Simulation summary

At the r²SCAN with a full core hole level, an O atom (neighbours Zn at 2.14 Å (which has 4 O), In at 2.28 Å (6 O), In at 2.30 Å (6 O), In at 2.33 Å (6 O), In at 2.42 Å (6 O)) in amorphous InGaZnO4 quenched at 3 K/ps (defect-free, quenched sample 4, 1 eV broadening, energy scale calibrated to ZnO's measured peak) (remark: not checked against measurements; a learned potential made the glass) shows a maximum cross section σ_max of the sole O K-edge absorption peak of 1.46 Mb.